Computed values

MACE-MPA-0 (machine-learned potential) gives CaPbHgO2Cl2 in Cm a volume of 21.8 Å³/atom.
r²SCAN+rVV10 predicts that Sc3La3As2S in No. 8 has a volume of 25.5 Å³/atom.
r²SCAN predicts that PdCoSi in No. 129 has a volume of 12.5 Å³/atom.
PET-OMat-S+D3(BJ) (machine-learned potential) predicts that WMg2TeO8 in No. 3 has a volume of 11.2 Å³/atom.
PBEsol predicts that NaCl-type CeO has a volume of 14.9 Å³/atom.
PET-OMat-S (machine-learned potential) predicts that SnNb4C2S in No. 187 has a volume of 15.1 Å³/atom.
PBEsol predicts that Y5GeTe4 in No. 87 has a volume of 27.5 Å³/atom.
SevenNet-0 (machine-learned potential) predicts that Na4Se3S in No. 156 has a volume of 25.2 Å³/atom.
HSE06 gives Ca6SeTe5 in C2/m a volume of 31.4 Å³/atom.
PET-OMat-S (machine-learned potential) predicts that Zr4CN3 in No. 164 has a volume of 12.4 Å³/atom.
r²SCAN gives In5Au3Sb in No. 44 a volume of 24.2 Å³/atom.
vdW-DF3-opt1 gives PbAgCs2Br3Cl3 in No. 42 a volume of 32.1 Å³/atom.
PET-MAD-S 1.6 (machine-learned potential) predicts that RhIr3CaSr in No. 160 has a volume of 18.4 Å³/atom.
MACE-MPA-0 (machine-learned potential) predicts that Pd2In3Pb in Fmm2 has a volume of 21.8 Å³/atom.
PBEsol gives CdSc2In in C2/m a volume of 21.4 Å³/atom.
PET-OMat-S (machine-learned potential) gives GaNi2La in No. 194 a volume of 18.3 Å³/atom.
PBEsol gives LaSc2Ga4 in Immm a volume of 21.1 Å³/atom.
CHGNet 0.3.0 (machine-learned potential) gives VTi2O6 in No. 58 a volume of 11.3 Å³/atom.
MACE-MPA-0 (machine-learned potential) predicts that Ga2Ca2Sr in No. 127 (remark: doubtful: it relaxed to a cell whose proportions differ from the given one's by over 8%) has a volume of 30.0 Å³/atom.
LDA+U gives SrZn2F6 in P-31m a volume of 13.4 Å³/atom.
r²SCAN+D3(BJ) gives Ir4Sc5Mg in No. 123 a volume of 18.0 Å³/atom.
PET-OMat-S (machine-learned potential) predicts that AlRuZr in No. 189 has a volume of 17.2 Å³/atom.
PET-OMat-S (machine-learned potential) gives Al3NiLa3Ge2 in No. 189 a volume of 22.3 Å³/atom.
PET-MAD-S 1.6+D3(BJ) (machine-learned potential) gives FrSnAs in P63mc a volume of 36.7 Å³/atom.